Computed values

r2SCAN with a full core hole run on amorphous form of InGaZnO₄, O atom (of a hydroxyl; neighbours Zn at 1.91 Å (which has 4 O), Ga at 2.13 Å (5 O), In at 2.31 Å (6 O); H at 0.979 Å; 0.98 Å from the defect) at interstitial H (charge +1; as a hydroxyl; nearest metals Zn at 2.2 Å, In at 2.5 Å, In at 2.6 Å, Ga at 2.6 Å and In at 2.7 Å), 1 eV broadening, energy scale calibrated to ZnO's measured peak (remark: not checked against measurements; a learned potential made the glass) finished: peak cross-section of the O K-edge absorption (the only peak) = 1.59 Mb